| Compound | Symmetry | Method | Remark | Electronic DOS in a window of about ±0.2 eV centered on the Fermi energy [states/eV per atom] | Spin polarisation of the electronic states near the Fermi level [%] | Largest atomic spin magnetic moment [μ_B] |
|---|---|---|---|---|---|---|
| CdCo3O4 | P-4m2 | TPSS | not the ground state | 0.344 | -16.59 | 2.519 |